Calculations on C10H2I2O2S2 [C2/c] with r2SCAN+D3(BJ) yield an energy of formation of -0.05 eV per atom. With HSE06, we obtain for orthorhombic Mo6WTa5 [Immm, #71] a density of states within about 0.4 eV of the Fermi level of 0.516 states/eV per atom. With r2SCAN, we obtain for tetragonal IrAl2 [I41/amd, #141] a density of states within about 0.2 eV of the Fermi level of 0.365 states/eV per atom. With r2SCAN+D3(BJ), we obtain for triclinic C6H6Cl2N2O [P-1, #2] a theoretical smallest direct gap of 3.277 eV. Calculations on orthorhombic PdK2S2 [Pbam, #55] with HSE06 (remark: doubtful: it includes the strain energy of another functional's geometry) yield an energy of formation of -1.02 eV per atom. Calculations on LuSbO4 [I41/amd] with DD-PBE0 yield a theoretical band gap of 4.79 eV. With MACE-MPA-0 (machine-learned potential), we obtain for Co2AlIn [P-3m1] (remark: without LO-TO splitting) a top optical phonon of 331 cm⁻¹. With revTPSS, we obtain for hexagonal AlYCO [P63mc, #186] an onset of strong absorption (10 per μm) of 2.434 eV, a reflectance at 589 nm of 29.52 %, a refractive index at 589 nm of 3.379, an extinction coefficient at 589 nm of 0.036, a refractive index at 193 nm of 2.337 and an extinction coefficient at 193 nm of 1.114.